DFT results

Within r2SCAN meta-GGA, Cu3Au4Al7O14 (space group R-3m) is found to have a total magnetic moment per atom of 0.00 μ_B/atom.

Within r2SCAN meta-GGA, LaSbI6 (space group P1) is found to have a cell volume per atom of 43.4 Å^3/atom.

Within r2SCAN meta-GGA, the (001) surface of Ta3Pt (space group P4/nmm) is found to have a vacuum work function of 4.84 eV.

AlAsMg10P20Si8 (space group I-4) was studied in r2SCAN meta-GGA, where its cell volume per atom equals 21.1 Å^3/atom.